GGA-PBEsol run on V3SbRh12 in Im-3m finished: volume = 13.8 Å³/atom
PBEsol+D3(BJ) run on SrMg₂Ag, thin (001)-oriented layer, thickness t ≈ 13 Å finished: theoretical band gap = 0.00 eV
r2SCAN+rVV10 run on Ge₃Sb₂SeTe₅ in P1, no. 1, Al incorporated on the Ge sublattice (AlGe) (site 2 of 3), site fraction 1/9 finished: lattice constant a = 4.144 Å, lattice constant b = 4.145 Å, lattice constant c = 21.24 Å, mean distance from the doped site to its 3 nearest neighbours = 2.721 Å, change in volume per atom = -0.695 %
GGA-PBEsol run on YLuS3 in Cmcm finished: energy of formation = -2.12 eV/atom
GGA-PBEsol run on LuRe₂(101̄0) in P6₃/mmc, no. 194, thickness t = 4.6 Å finished: density of states within about 0.2 eV of the Fermi level = 0.975 states/eV per atom
HSE run on CdRhF₆ in R3̄, no. 148, neutral F-site vacancy (VF), 32-atom host supercell finished: theoretical gap between filled and empty levels = 0.610 eV, net spin moment of the cell = 3 μB, largest spin moment on one atom = 0.691 μB
LDA run on TiVS3 in P21/m, Sb substituting for S (4-fold site), 1 in 18 (remark: doubtful: it includes the strain energy of another functional's geometry) finished: substitution energy = 2.76 eV
HSE run on Sr₂Rh(110) in Fm3̄m, no. 225, thickness t = 10.2 Å finished: density of states within about 0.2 eV of the Fermi level = 0.657 states/eV per atom
HSE06+D3 run on HfZrS3Te in Pm, sheet, 2 layers finished: theoretical band gap = 0.54 eV
r²SCAN run on Ag2TlInS4 in I-4 finished: elastic Debye temperature = 182.7 K
mBEEF run on cubic InN, Na incorporated on the In sublattice (NaIn), site fraction 1/16 finished: net spin moment of the cell = 2.074 μB, largest spin moment on one atom = 0.311 μB
r²SCAN run on MgLa₂Pd₂ in P4/mbm, no. 127, neutral O at an interstitial site (Oᵢ), 30-atom host supercell finished: largest shift of a host atom = 0.192 Å